Simulation summary

| crystal | case | functional | remark | log₁₀ of the barrier-crossing rate (s⁻¹ per free site) from the gas phase at 25 °C and 1 Torr | log₁₀ of the barrier-crossing rate (s⁻¹ per free site) from the gas phase at 250 °C and 1 Torr | log₁₀ of the barrier-crossing rate (s⁻¹ per free site) from the gas phase at 600 °C and 1 Torr |
|---|---|---|---|---|---|---|
| Si(110):H (1 H per top Si) | etch step (*Si)(*SiH)2SiH + H2(g) → (*Si)(*SiH)SiH2 + *SiH2 (H2 breaking the Si-Si chain bond), 1.25 nm² cell | transition-state theory on HSE06-D3(BJ)//r²SCAN+rVV10 | r2SCAN+rVV10 missed its lab check on barriers | -44.1 | -23.3 | -12.2 |